Simulation summary

We ran MACE-MPA-0+D3(BJ) (machine-learned potential) on VSnS4 (P3m1) (-2.25% biaxial strain in the (0001) plane) and found that its energy difference ΔE with respect to the unstrained lattice is 10.56 meV per atom and its average in-plane stress (tensile positive) is -4.037 GPa. When zinc-blende SiGe (-2% axial strain in the [111] direction) is calculated with PET-OMAD-S (machine-learned potential), the energy difference ΔE with respect to the unstrained lattice is 3.458 meV per atom and the uniaxial tensile stress (negative in compression) is -2.710 GPa. When TlBiMo2O6 (Pmm2) (+3% biaxial strain in the (100) plane, other dimensions held) is calculated with r2SCAN+rVV10 (remark: doubtful), the energy difference ΔE with respect to the unstrained lattice is 28.46 meV per atom. We ran PBEsol on Tl3VSe4 (I-43m) (-3% biaxial strain in the (001) plane) and found that its energy difference ΔE with respect to the unstrained lattice is 10.52 meV per atom and its average in-plane stress (tensile positive) is -1.962 GPa. We ran PET-OMat-S (machine-learned potential) on PtNi3Ge2Si2 (Pm) (-1.5% biaxial strain in the (001) plane, other dimensions held) and found that its energy difference ΔE with respect to the unstrained lattice is 6.953 meV per atom and its average in-plane stress (tensile positive) is -5.609 GPa. When In3P2As (Cc) (uniaxially strained by +1% along [001], zero transverse strain) is calculated with GFN1-xTB (tight binding), the energy difference ΔE with respect to the unstrained lattice is 0.795 meV per atom and the uniaxial tensile stress (negative in compression) is 0.943 GPa. We ran MACE-MPA-0 (machine-learned potential) on TiSiO4 (I4_1md) ((100) biaxial strain, ε = +0.75%) and found that its energy difference ΔE with respect to the unstrained lattice is 2.052 meV per atom and its average in-plane stress (tensile positive) is 4.637 GPa. We ran GFN1-xTB (tight binding) on Si2GeSn (P-4m2) (+1% biaxial strain in the (110) plane) and found that its energy difference ΔE with respect to the unstrained lattice is 1.475 meV per atom and its average in-plane stress (tensile positive) is 0.939 GPa. We ran PBEsol on scandium gallium nitride (Sc6GaN7) (Immm) ((100) biaxial strain, ε = +1%) and found that its energy difference ΔE with respect to the unstrained lattice is 3.077 meV per atom and its average in-plane stress (tensile positive) is 4.666 GPa. We ran SevenNet-l3i5 (machine-learned potential) on titanium chromium oxide (TiCrO3) (R32) ((0001) biaxial strain, ε = +3%) and found that its energy difference ΔE with respect to the unstrained lattice is 14.61 meV per atom and its average in-plane stress (tensile positive) is 7.284 GPa. When TiMo intermetallic (Cmmm) ((001) biaxial strain, ε = -0.5%) is calculated with PET-OMat-S (machine-learned potential), the energy difference ΔE with respect to the unstrained lattice is 0.457 meV per atom and the average in-plane stress (tensile positive) is -0.934 GPa. We ran PET-MAD-S 1.6 (machine-learned potential) on PtRhAl4 (P4/mmm) (+4.5% uniaxial strain along [100]) and found that its energy difference ΔE with respect to the unstrained lattice is 23.22 meV per atom and its uniaxial tensile stress (negative in compression) is 9.489 GPa. We ran SevenNet-0+D3(BJ) (machine-learned potential) on HfTi2Ni3Sn3 intermetallic (Imm2) (+1.6% axial strain in the [001] direction) and found that its energy difference ΔE with respect to the unstrained lattice is 2.049 meV per atom and its uniaxial tensile stress (negative in compression) is 2.312 GPa. We ran r2SCAN on lithium palladium hydride (Li2PdH4) (I4/mmm) ((001) biaxial strain, ε = +3%) and found that its energy difference ΔE with respect to the unstrained lattice is 3.637 meV per atom and its average in-plane stress (tensile positive) is 2.544 GPa. We ran SevenNet-l3i5 (machine-learned potential) on hafnium zirconium oxide (HfZrO4) (P2_1) ((010) biaxial strain, ε = +1.2%) and found that its energy difference ΔE with respect to the unstrained lattice is 2.729 meV per atom and its average in-plane stress (tensile positive) is 3.113 GPa. When silver aluminum molybdenum oxide (AgAlMo2O8) (P2) ((001) biaxial strain, ε = -4.5%) is calculated with MACE-MPA-0 (machine-learned potential), the energy difference ΔE with respect to the unstrained lattice is 28.20 meV per atom and the average in-plane stress (tensile positive) is -8.969 GPa. When cadmium tin oxide (CdSnO3) (C2/m) ((001) biaxial strain, ε = +1%) is calculated with MACE-MPA-0 (machine-learned potential), the energy difference ΔE with respect to the unstrained lattice is 1.406 meV per atom and the average in-plane stress (tensile positive) is 1.597 GPa. We ran MACE-MPA-0 (machine-learned potential) on Mn3Fe3Sn2 (P-6m2) (+3% biaxial strain in the (0001) plane) and found that its energy difference ΔE with respect to the unstrained lattice is 13.89 meV per atom and its average in-plane stress (tensile positive) is 4.675 GPa. We ran revPBE on wurtzite GaAs (P6_3mc) (-0.75% axial strain in the [11-20] direction) and found that its energy difference ΔE with respect to the unstrained lattice is 0.385 meV per atom and its uniaxial tensile stress (negative in compression) is -0.693 GPa. When Pb4SSeTe2 (Pmm2) ((001) biaxial strain, ε = +0.8%) is calculated with GFN1-xTB (tight binding), the energy difference ΔE with respect to the unstrained lattice is 1.589 meV per atom and the average in-plane stress (tensile positive) is 1.162 GPa. We ran MEAM (force field) on L10 NiFe (P4/mmm) (+3% biaxial strain parallel to (110), zero out-of-plane strain) and found that its energy difference ΔE with respect to the unstrained lattice is 23.21 meV per atom and its average in-plane stress (tensile positive) is 10.01 GPa. We ran MACE-MPA-0 (machine-learned potential) on AuCuAl4 (Cccm) (-2.4% uniaxial strain along [100]) and found that its energy difference ΔE with respect to the unstrained lattice is 4.399 meV per atom and its uniaxial tensile stress (negative in compression) is -3.789 GPa. When ZrTi2Zn2Sn2 intermetallic (Fmmm) ((010) biaxial strain, ε = -1%) is calculated with LDA, the energy difference ΔE with respect to the unstrained lattice is 3.118 meV per atom and the average in-plane stress (tensile positive) is -2.939 GPa. We ran PET-OMat-S (machine-learned potential) on rock-salt LaP (Fm-3m) (+2.4% biaxial strain in the (001) plane) and found that its energy difference ΔE with respect to the unstrained lattice is 15.63 meV per atom and its average in-plane stress (tensile positive) is 3.587 GPa.